{"formula": "monoclinic Ti2O3", "sg": "C2/c", "xc": "DFT (HSE06)", "band gap of the HSE06 run from which G0W0 starts [eV]": 1.71}
{"formula": "triclinic AgMnF6", "sg": "P-1", "xc": "DFT (HSE06)", "band gap of the HSE06 run from which G0W0 starts [eV]": 2.31}
{"formula": "Ca2VO3", "sg": "C2/m", "case": "start: HSE06", "xc": "DFT (HSE06)", "band gap of the HSE06 run from which G0W0 starts [eV]": 3.50}
{"formula": "monoclinic MnBO3", "sg": "C2/c", "xc": "DFT (HSE06)", "band gap of the HSE06 run from which G0W0 starts [eV]": 1.93}
{"formula": "rhombohedral Mg2AlCr3S8", "sg": "R-3m", "xc": "DFT (HSE06)", "band gap of the HSE06 run from which G0W0 starts [eV]": 2.85}
{"formula": "ilmenite-type MnGeO3", "sg": "R-3", "case": "start: HSE06", "xc": "DFT (HSE06)", "band gap of the HSE06 run from which G0W0 starts [eV]": 3.64}